Simulation summary

Within GGA-PBEsol, CoRh (P-6m2) (+3% biaxial strain in the (0001) plane, other dimensions held) is found to have a wavenumber of the lowest-lying optical phonon at the Brillouin zone centre (negative if imaginary) of 151.0 cm⁻¹.